free h-BN monolayer in vacuum, one impact of a neutral 35 eV Ar atom, incident along the normal, aimed at a point 0.1 Å from the highest B atom, on a line that passes 0.10 Å from B at the top and 1.38 Å from N at the top, slab at 0 K / r²SCAN molecular dynamics (remark: not checked against measurements; one trajectory, not a mean) / kinetic energy retained by the reflected argon: 1.10 eV / reflected Ar energy as a percentage of its incident energy: 3.1 % / polar exit angle θ$_f$ of scattered Ar, measured from the normal: 2 deg / Ar scattering angle on reflection (0 = undeflected): 178 deg
H:Si$_{0.5}$Ge$_{0.5}$(100)-2×1 with one terminal H on each of the two atoms of every dimer, one impact of a neutral 25 eV Ar atom, normal incidence at 0 K, aimed 0.1 Å off the highest Si, the path missing an H 1.4 Å above the top by 0.50 Å and a top-level Si by 0.10 Å / r²SCAN molecular dynamics (remark: not checked against measurements; one trajectory, not a mean) / kinetic energy retained by the reflected argon: 0.55 eV / reflected Ar energy as a percentage of its incident energy: 2.2 % / polar exit angle θ$_f$ of scattered Ar, measured from the normal: 20 deg / Ar scattering angle on reflection (0 = undeflected): 160 deg